DFT results

compound; space group; case; method; remark; specific surface energy [J m-2]
(001)-oriented TaNb4 surface; I4/m; 6.5 Å film; r²SCAN+D3(BJ)-ATM; -; 3.00
(100)-oriented GaAl2PSb2 surface; Imm2; 4.2 Å film; vdW-DF2; doubtful: it includes the strain energy of another functional's geometry; 0.43
(100)-oriented Y2Cu2Ga surface; Immm; 6.2 Å film; PBEsol; -; 1.42
(11-20)-oriented Ir3Co surface; R-3m; 4.0 Å film; MACE-MPA-0 (machine-learned potential); -; 2.72